First-principles data

benzaldehyde adsorbed on amorphous SiO2 with 2.1 OSiMe3 and 2.1 OH per nm², coverage 0.69 per nm², intact
functional: ωB97M-V//r²SCAN+rVV10
remark: not checked against measurements; one small patch, and a learned potential made the glass; the surface is metastable, as it has a lower form; at best metastable, as a reacted form is lower in r2SCAN+rVV10
adsorption energy E_ads (negative = exothermic): -0.82 eV